{"compound": "Ge-substituted Pbca Hf0.5Zr0.5O2 (antipolar orthorhombic), Ge/(all cations) = 6.25%", "system": "film constrained in plane to the (111) net of the polar phase, biaxially strained by +1%, own lowest-energy orientation, alloy modeled by one Hf15Zr15Ge2O64 SQS", "method": "r²SCAN+rVV10", "remark": "not checked against measurements", "total energy relative to the ferroelectric orthorhombic (Pca2_1) film [meV per formula unit]": 26.9}
{"compound": "(111)-oriented SrTiO3/SrHfO3 perovskite superlattice", "system": "2 and 2 cation planes in turn, stress-free, space group Pc, pseudocubic axes a ≤ b ≤ c", "method": "r²SCAN+rVV10", "remark": "this method missed its lab check; omits the quantum motion that keeps real SrTiO3 non-polar", "frequency of the a-polarised soft phonon [1/cm]": 99, "soft-mode frequency along the b axis [1/cm]": 87, "soft-mode frequency ωs in the c direction [1/cm]": 87, "fraction of the a-axis ionic permittivity due to the soft mode": 0.11, "b-axis soft-mode contribution normalized to the b-axis ionic dielectric constant": 0.14, "fraction of the c-axis ionic permittivity due to the soft mode": 0.14}
{"compound": "amorphous SiO2 with 4.1×10¹⁴ OH/cm²", "system": "reaction O-H* + SiH3(NSi2H6) → O-SiH3* + disilazane, in-plane cell area 1.45 nm²", "method": "ωB97M-V//r²SCAN+rVV10", "remark": "not checked against measurements; one patch of a glass that a learned potential made; the slab has a lower form", "reaction energy with the products still adsorbed, referenced to the separated reactants [eV]": -1.10, "overall reaction energy, separated reactants to separated products [eV]": -0.48, "byproduct desorption energy, E_des [eV]": 0.62}
{"compound": "the reaction CH2CHC(O)CHCCHC* + O* → CHCHC(O)CHCCHC* + OH* on Ru(0001)", "method": "harmonic transition-state theory on r²SCAN+rVV10//rev-vdW-DF2", "remark": "the same calculation in rev-vdW-DF2 missed its lab check on barriers", "base-10 logarithm of the per-site forward rate constant in s⁻¹ at 200 °C and unit coverages": -3.5, "base-10 logarithm of the per-site forward rate constant in s⁻¹ at 300 °C and unit coverages": -0.6, "base-10 logarithm of the per-site forward rate constant in s⁻¹ at 400 °C and unit coverages": 1.5, "log10 of the backward rate constant in site⁻¹ s⁻¹ at 300 °C and unit coverages": 3.2}
{"compound": "the gas-phase ligand exchange Ir(acac)(CO)2 + AlI3 → IrI(CO)2 + Al(acac)I2", "system": "acac: acetylacetonate", "method": "ωB97M-V//ωB97X-D3(BJ)", "Eckart tunneling correction factor for the highest transition state at 100 °C": 1, "Eckart tunneling correction factor for the highest transition state at 200 °C": 1, "Eckart tunneling correction factor for the highest transition state at 300 °C": 1, "Eckart tunneling correction factor for the highest transition state at 400 °C": 1}
{"compound": "the second intermediate in the aqueous cleavage of the Mo-O bond of MoO2(OH)-OMoO2OH (a cluster model of MoO3) by HCl", "system": "3 further explicit waters, etchant at 1 mol/L, its parts already together, a path on which the metal first binds the new group; at this point: with the bond whole and a new group other than water on the metal", "method": "B3LYP-D4/C-PCM", "internuclear distance of the scissile Mo–O bond to the leaving group [angstrom]": 2.050, "length of the new Mo-Cl bond [angstrom]": 2.360, "angle of the new bond relative to the bond to the leaving group [°]": 156}
{"compound": "H interstitial near the interface of fully strained Al0.25Ga0.75N on GaN(0001)", "system": "5.2 Å into the Al0.25Ga0.75N from interface 2, the N face, (000-1), of GaN against Al0.25Ga0.75N, bonded to 1 Ga + 1 N at charge +1, bonded to 3 Ga at charge -1", "method": "r2SCAN", "remark": "one site in one model; the same calculation in HSE06 missed its lab check", "effective correlation energy U_eff at charge state 0 [eV]": -1.59}
{"compound": "a free-standing (-111) film of 6 cation layers cut from monoclinic (P21/c) ZrO2", "system": "bare, doped with 1 Ge for Zr per 44 Å² cell, dopants in the middle layers", "method": "one-shot HSE06 on r²SCAN+rVV10 orbitals and geometries", "remark": "not checked against measurements; the k-mesh can miss a band edge", "ionisation energy (mean of both faces) [eV]": 7.57, "electron affinity referenced to the mean vacuum level of the two surfaces [eV]": 2.67, "theoretical band gap Eg (counting any surface states) [eV]": 4.90}
{"compound": "polar orthorhombic HfO2 (space group 29) with cation-site Y at 12.5% and compensating O vacancies on 3.12% of the O sublattice", "system": "(111) film with εxx = εyy = 0% in the film plane, one quasirandom Hf28Y4O62 supercell, monodomain, index 1 for the long axis, index 3 for the polarization direction relative to fluorite", "method": "PBEsol", "remark": "not checked against measurements", "e33 [C/m²]": -0.53, "e31 [C/m²]": 0.10, "e32 [C/m²]": -0.91, "e15 [C/m²]": 0.28, "e24 [C/m²]": 0.71}
{"compound": "gas-phase reaction MoH2Cp2 + Si(OH)(OSiH3)3 → MoHCp2(OH) + SiH(OSiH3)3", "system": "second reactant: a molecular model of a lone silanol; surface modeled: silica", "method": "ωB97M-V//ωB97X-D3(BJ)", "remark": "not checked against measurements", "singlet TS enthalpy relative to isolated reactants (T = 298 K) [kJ mol⁻¹]": 179.4}
{"compound": "a-In-Zn-O (cation ratio In:Zn = 2:1)", "system": "In atom (bonded to 6 O at 2.11 to 2.37 Å), undefected host, quenched structure no. 1", "method": "LAK on r²SCAN geometries", "remark": "such values missed their lab check, which had only other elements; a learned potential made the glass", "¹¹⁵In C_Q [MHz]": 176}
{"compound": "amorphous Hf0.5Zr0.5O2 on amorphous SiO2", "system": "model's 11 Hf atoms bonded to six O in the amorphous Hf0.5Zr0.5O2 in a stack", "method": "PBEsol on HSE06 geometries", "remark": "atoms' shifts narrowly missed their lab check; one small model of the interface; the frozen core made Hf's shifts 21% too large in test molecules", "average initial-state binding-energy shift ΔEB of the Hf 4f level from its mean in the interior of the amorphous Hf0.5Zr0.5O2 [eV]": -0.16, "minimum Hf 4f binding energy shift without final-state screening, measured from the average line inside the amorphous Hf0.5Zr0.5O2 [eV]": -0.47, "maximum initial-state Hf 4f binding energy minus the corresponding average inside the amorphous Hf0.5Zr0.5O2 [eV]": 0.48}
{"compound": "isolated neutral F–F atom pair", "system": "lowest-energy state found, with respect to the isolated atoms", "method": "scalar-relativistic CCSD(T)", "remark": "not checked against measurements; less sure, as one determinant describes the pair poorly", "interaction energy at a separation of 0.45 Å [eV]": 295.9}
{"compound": "hydroxylated m-ZrO2(-111) slab carrying 4.5 bridging OH per nm²", "system": "MoCl5 adsorbed on a full inhibitor layer of bis(dimethylamino)dimethylsilane (bound by SiMe2(NMe2)2 + H* → SiC4H12N* + C2H7N; 2.3 per nm²), in-plane cell area 1.33 nm²", "method": "r²SCAN+rVV10", "remark": "not checked against measurements; the reference layer relaxed to a lower form", "energy change on adsorption of the intact molecule (negative if bound) [eV]": -0.43}
{"compound": "interstitial C at the metastable form of the coincidence interface of Al-terminated θ-CuAl2(001) with Ta-terminated WC-type TaN(0001)", "system": "A = 1.08 nm² per solute, coincidence lattice of 3:15 surface meshes, azimuthal rotation 15°, TaN strained by 0.1% and -3.7%", "method": "r2SCAN", "remark": "not checked against measurements; an idealized interface, with no sites tried inside the TaN; the clean interface may be only metastable; the host has moments that may be an artifact; the conductor would break within itself first; the fracture surfaces are metastable", "surface segregation energy of an interstitial solute from bulk CuAl2 onto the TaN fracture surface (< 0 when bound) [eV]": -1.39}
{"compound": "CHC* dissociation to C2* + H* at the (111) surface of nickel", "method": "r²SCAN+rVV10//rev-vdW-DF2", "remark": "not checked against measurements", "ΔrE for separately adsorbed species [eV]": 0.42}
{"compound": "Rh", "space_group": "Fm-3m, no. 225", "system": "substitutional iridium impurity", "method": "PBEsol + defect scattering theory", "remark": "spin-orbit coupling would change it", "residual resistivity per atomic percent in the dilute limit [μΩ cm per at.%]": 0.155}
{"compound": "RhSi", "space_group": "Pnma, no. 62", "system": "nitrogen trapped by the silicon vacancy, 2 Si and 3 Rh around the N atom, energy to form the vacancy counted, N2 gas as the N source, removed Si placed in a pure Si reservoir", "method": "r2SCAN", "remark": "not checked against measurements", "solution energy without ZPE correction [eV]": 4.01, "solution energy E_sol including zero-point energy [eV]": 4.00}
{"compound": "wurtzite GaN with In on 8.33% of the cation sites", "system": "stress-free, one quasi-random Ga44In4N48 cell, uniform polarization reversal through the layered hexagonal structure", "method": "r2SCAN", "remark": "the same calculation in r2SCAN+rVV10 missed its lab check; real films switch at far lower fields", "forward intrinsic coercive field (maximum-slope estimate from the switching path) [MV/cm]": 37.5, "intrinsic Ec from the steepest slope of the path (backward) [MV/cm]": 37.5}
{"compound": "interstitial hydrogen in amorphous indium gallium zinc oxide (In:Ga:Zn = 4:2:3)", "system": "mean across sites", "method": "r2SCAN", "remark": "a learned potential made the glass; not checked against measurements; some of its traps are shallow in r2SCAN, and may ionise in a larger cell", "relative energy of OH beside two trapped electrons with respect to the hydride (q = -1) [eV]": -0.38}
{"compound": "gas-phase dissociation AlH2(NHMe) → AlH(NHMe) + H", "method": "r²SCAN-D4//ωB97X-D3(BJ)", "remark": "not checked against measurements", "bond cleavage energy at 0 K [eV]": 3.46}
{"compound": "rutile TiO2 with 2 Ti replaced by Y and 1 oxygen vacancy in a supercell of 8 formula units", "system": "fully strained (110) epilayer on RuO2, lowest-energy configuration sampled, SG Cm", "method": "PBEsol", "remark": "not checked against measurements; the rutile cell is partly reconstructed; for one orientation of the dopants", "min. optical phonon freq. at Γ (23 atoms/cell, no NAC) [1/cm]": 80, "highest zone-centre optical phonon frequency in the 23-atom cell without LO-TO splitting [1/cm]": 848}
{"compound": "gas-phase reaction BCl2I → BCl2 + I", "method": "PBE0-D3(BJ)", "reactant B-I distance to the leaving group [angstrom]": 2.118, "total Wiberg-Mayer bond order to the leaving ligand": 1.23, "inverse compliance constant of the breaking bond [N/m]": 230, "sum of Bader atomic charges over the leaving ligand in the reactant [e]": -0.22, "non-ZPE-corrected dissociation energy to fragments in their unrelaxed geometries [kJ mol⁻¹]": 363}
{"compound": "aqueous oxidation of the Si-C bond of Si(OH)3-CH2SiH3 (a cluster model of SiC or SiCO) by H2O2", "system": "stepwise oxidative pathway, 1 M etchant, 3 added explicit waters", "method": "PBE0-D3(BJ)/SMD//B3LYP-D4", "remark": "this method missed its lab check", "G(reactant complex) − G(separated reactants) at 25 °C [kJ mol⁻¹]": 12.1, "free energy ΔG of the reaction intermediate referenced to infinitely separated reactants (adduct, 25 °C) [kJ mol⁻¹]": 96.2, "Gibbs energy of the second transition state relative to the separated reactants (C-O forms, Si-C breaks, O-O breaks and H transfer, 25 °C) [kJ/mol]": 150.7, "G_rel of the product complex (25 °C, reference: infinitely separated reactants) [kJ mol⁻¹]": -295.0}